DFT results

With DFT (PBEsol), we obtain for Al$_{3}$As$_{7}$Ga$_{4}$ (Cm, no. 8) (Cm configuration, 43% heteroatomic pairs) a calculated E$_{gap}$ of 0.99 eV.